## CuGa$_{2}$AsSe$_{2}$ (space group I$\bar{4}$m2), holes
r2SCAN+SOC results
remark: The undoped crystal's own electrons and holes change the coefficient by 10 μV/K or more up to 10¹⁸ per cm³ at 300 K, up to 10¹⁹ at 600 K and up to 10²⁰ at 900 K, and the second set's often at heavier doping and lower temperature too. Those values, of which some even have their sign reversed, hang on the gap, and on giving electrons and holes the same relaxation time. r2SCAN usually makes a gap too narrow. HSE06 gives these bands a gap of 0.82 eV
Seebeck coefficient at 900 K (doping 1e+18 per cm³): -82 μV/K
Seebeck coefficient at 900 K (doping 1e+19 per cm³): 16 μV/K
Seebeck coefficient at 900 K (doping 1e+20 per cm³): 285 μV/K
Seebeck coefficient at 900 K (doping 1e+21 per cm³): 151 μV/K

## Sr$_{3}$P$_{4}$ (space group Fdd2), holes
r2SCAN+SOC results
remark: The undoped crystal's own electrons and holes change the coefficient by 10 μV/K or more up to 10¹⁸ per cm³ at 900 K, and the second set's often at heavier doping and lower temperature too. Those values hang on the gap, and on giving electrons and holes the same relaxation time. r2SCAN usually makes a gap too narrow. HSE06 gives these bands a gap of 1.49 eV
Seebeck coefficient at 900 K (doping 1e+18 per cm³): 287 μV/K
Seebeck coefficient at 900 K (doping 1e+19 per cm³): 563 μV/K
Seebeck coefficient at 900 K (doping 1e+20 per cm³): 374 μV/K
Seebeck coefficient at 900 K (doping 1e+21 per cm³): 174 μV/K

## monoclinic perovskite BiScO$_{3}$, electrons
r2SCAN+SOC results
Seebeck coefficient at 900 K (doping 1e+18 per cm³): -594 μV/K
Seebeck coefficient at 900 K (doping 1e+19 per cm³): -397 μV/K
Seebeck coefficient at 900 K (doping 1e+20 per cm³): -211 μV/K
Seebeck coefficient at 900 K (doping 1e+21 per cm³): -87 μV/K

## CaHgO$_{2}$ (space group R$\bar{3}$m), electrons
HSE06+SOC results
Seebeck coefficient at 900 K (doping 1e+18 per cm³): -736 μV/K
Seebeck coefficient at 900 K (doping 1e+19 per cm³): -538 μV/K
Seebeck coefficient at 900 K (doping 1e+20 per cm³): -341 μV/K
Seebeck coefficient at 900 K (doping 1e+21 per cm³): -155 μV/K

## CuMg$_{14}$AlO$_{16}$ (space group P4/mmm), electrons
r2SCAN+SOC results
remark: The undoped crystal's own electrons and holes change the coefficient by 10 μV/K or more up to 10¹⁸ per cm³ at 900 K, and the second set's often at heavier doping and lower temperature too. Those values hang on the gap, and on giving electrons and holes the same relaxation time. r2SCAN usually makes a gap too narrow. HSE06 gives these bands a gap of 2.36 eV
Seebeck coefficient at 900 K (doping 1e+18 per cm³): -482 μV/K
Seebeck coefficient at 900 K (doping 1e+19 per cm³): -310 μV/K
Seebeck coefficient at 900 K (doping 1e+20 per cm³): -134 μV/K

## ordered Mg$_{0.25}$Cd$_{0.75}$Se (space group P$\bar{4}$3m), holes
HSE06+SOC results
Seebeck coefficient at 900 K (doping 1e+18 per cm³): 697 μV/K
Seebeck coefficient at 900 K (doping 1e+19 per cm³): 499 μV/K
Seebeck coefficient at 900 K (doping 1e+20 per cm³): 306 μV/K
Seebeck coefficient at 900 K (doping 1e+21 per cm³): 142 μV/K

## AgZnGaS3 (space group Cm), holes
HSE06+SOC results
Seebeck coefficient at 900 K (doping 1e+18 per cm³): 704 μV/K
Seebeck coefficient at 900 K (doping 1e+19 per cm³): 506 μV/K
Seebeck coefficient at 900 K (doping 1e+20 per cm³): 308 μV/K
Seebeck coefficient at 900 K (doping 1e+21 per cm³): 116 μV/K

## CaBO2(OH) (space group P21/c), electrons
r2SCAN+SOC results
Seebeck coefficient at 900 K (doping 1e+18 per cm³): -555 μV/K
Seebeck coefficient at 900 K (doping 1e+19 per cm³): -358 μV/K
Seebeck coefficient at 900 K (doping 1e+20 per cm³): -174 μV/K